Computed values

tetragonal ordered LuSi0.75Ge0.25S [I-42m, no. 121] by optB86b-vdW (remark: doubtful: it includes the strain energy of another functional's geometry) => excess enthalpy over a mechanical mixture of P4/nmm LuGeS and P4/nmm LuSiS 3.936 meV/atom
monoclinic BrI3OTlW [Cm, no. 8] by hybrid DFT (HSE06) (remark: doubtful: it includes the strain energy of another functional's geometry) => E_f -0.77 eV atom⁻¹
MgZnSe2 [Cm] by WC => E_f -0.92 eV atom⁻¹
stannite Ag2SnTe4Zn by DFT (PBEsol) => E_f -0.15 eV atom⁻¹
D019 Fe3Ga [P63/mmc], -0.8% uniaxial strain along [0001] by DFT (PBEsol) => cell parameter a 5.102 Å, unit-cell edge length c 4.079 Å, ρ 8.570 g cm⁻³, mean NN distance 2.472 Å, shortest Fe–X distance (X in the first shell) 2.445 Å, longest Fe bond length in the first coordination shell 2.656 Å
trigonal ordered TaMoS3.5Se0.5 [P3m1, no. 156] by rVV10 => E_f -0.86 eV atom⁻¹
tetragonal AgCu2GaO4 [I-42m, no. 121] by hybrid DFT (HSE06) => maximum spin magnetic moment on a single atom 0.743 μ_B
Cu3Au-type Cu3Pt, +1% uniaxial strain along [110] by PET-OMAD-S (machine-learned potential) => lowest Γ-point phonon frequency excluding acoustic modes (imaginary reported as negative) 130.9 cm⁻¹
hexagonal Br3RbV [P63/mmc, no. 194] by DFT (PBEsol) (remark: not the ground state) => theoretical E_gap 0.15 eV
cubic FeSbV [F-43m, no. 216] by DFT (PBEsol) => volume per atom 15.6 Å³ per atom
trigonal Al3AsSb2 [P3m1, no. 156], at 0.5 GPa by DFT (PBEsol) => lowest Γ-point phonon frequency excluding acoustic modes (imaginary reported as negative) 43.64 cm⁻¹, κl,avg (300 K) 26.94 W/m-K, 300 K lattice thermal conductivity (LTC) transverse to the c axis 28.51 W/m-K, lattice thermal conductivity parallel to c (300 K) 23.81 W/m-K, average lattice thermal conductivity of the isotopically pure crystal at 300 K 27.34 W/m-K
HfAgCu4 [F-43m] by r2SCAN+SOC => E_f -0.15 eV atom⁻¹
trigonal HfS3SeTa [P3m1, no. 156] by r2SCAN+rVV10 (remark: without LO-TO splitting) => ω_max(Γ) 352 cm⁻¹
rhombohedral Ca2IO6Tl [R3, no. 146] by DFT (PBEsol) => volume per atom 15.3 Å³ per atom
tetragonal Ag4Sc [I4/m, no. 87] by DFT (PBEsol) => phonon-limited basal-plane resistivity at 300 K 9.207 μΩ cm, c-axis electron-phonon resistivity at 300 K 8.269 μΩ cm, e-ph coupling constant 0.143, mean free path of electrons at 300 K 19.36 nm
tetragonal Cs2I4Se [I4/mmm, no. 139], -1.2% biaxial strain in the (001) plane by SOGGA => direction-averaged optical dielectric constant 3.871, static refractive index n(0) averaged over directions 1.967
trigonal HfSe2SnTe2 [P3m1, no. 156] by rVV10 => lowest Γ-point phonon frequency excluding acoustic modes (imaginary reported as negative) 17.55 cm⁻¹
GaTaO4 [F-43m], on the lattice of GaVO4 by r2SCAN+D3(BJ) => static dielectric constant 4.1
rhombohedral P3RbZn4 [R-3m, no. 166], on the lattice of KZn4P3 by M06 => theoretical E_gap 1.68 eV
monoclinic AgLuSe3Sr [C2/m, no. 12] by DFT (r2SCAN) => orientationally averaged effective hole mass (harmonic average) 0.393 m_e, ω_max(Γ) of the simulation cell 189.4 cm⁻¹
hexagonal Ga2InSb3 [P63mc, no. 186] by DFT (PBEsol) => E_f -0.07 eV atom⁻¹
orthorhombic ordered Zr0.5Ti0.5GeO4 [Immm, no. 71], at 5 GPa by hybrid DFT (HSE06) => volume per atom 10.2 Å³ per atom
orthorhombic ordered Ga0.2Sc0.6In0.2N [Imm2, no. 44] by DFT (r2SCAN) => volume per atom 11.3 Å³ per atom
Pb4SnTe5 [R-3m], -3% biaxial strain in the (0001) plane by DFT (r2SCAN) => cell parameter a 4.459 Å, unit-cell edge length c 58.05 Å, ρ 7.902 g cm⁻³, mean NN distance 3.211 Å, shortest Te–X distance (X in the first shell) 3.164 Å, longest Te bond length in the first coordination shell 3.242 Å
HP-bismuth trioxide by DFT (r2SCAN) (remark: doubtful) => lowest Γ-point phonon frequency excluding acoustic modes (imaginary reported as negative) 17.38 cm⁻¹
tetragonal Ni8Re [I4/mmm, no. 139] by vdW-DF2 => volume per atom 12.1 Å³ per atom
trigonal ordered Mg0.25Zn0.75S0.75Te0.25 [P3m1, no. 156] by PET-MAD-S 1.6 (machine-learned potential) => lowest Γ-point phonon frequency excluding acoustic modes (imaginary reported as negative) 42.26 cm⁻¹
hexagonal GeN2PV4 [P-6m2, no. 187] by DFT (r2SCAN) => E_f -0.90 eV atom⁻¹
tetragonal AsBaLi [P4/nmm, no. 129] by vdW-DF3-opt1 (remark: doubtful: the gap is so narrow that the bands may be crossed or inverted) => theoretical minimum direct band gap 0.132 eV
orthorhombic AsB6N5 [Pmm2, no. 25] by MS0 => theoretical E_gap 0.00 eV
L12 TiPd3 [Pm-3m] by HISS => mean carrier speed at the Fermi energy 3.288 10⁵ m/s
tetragonal Cu8Ru [I4/mmm, no. 139], at 12 GPa by DFT (r2SCAN) (remark: without LO-TO splitting) => ω_max(Γ) 269 cm⁻¹